Computed values

Task: estimate the r2SCAN result for Gd2O2Te [I4/mmm, tetragonal].
Answer: electrons per atom (filled shells, Te 5s) 1.7, band centre from the valence band top (filled shells, Te 5s) -10.42 eV, electrons per atom (filled shells, Te 5p) 4.7 and band centre from the valence band top (filled shells, Te 5p) -1.87 eV

Task: estimate the r2SCAN result for La7Co2Zn2 [Cmmm].
Answer: reflectance (450 nm) 57 %, reflectance (550 nm) 58 %, reflectance (633 nm) 59 % and reflectance (650 nm) 58 %

Task: estimate the r2SCAN+rVV10 result for TbErNCl3 [C2/m, monoclinic].
Answer: electron mass (along b) 0.93 m_e, electron mass (at 13° from a) 1.4 m_e and electron mass (at 13° from the normal to the ab plane) 4.2 m_e

Q: What does r2SCAN+rVV10 give for C14H18F4I2N2S2 [P-1, triclinic]?
A: The energy above hull is 273 meV/atom, the cohesive energy is 4.34 eV/atom, the density is 2.26 g/cm³ and the formation energy with spin-orbit coupling is -0.243 eV/atom.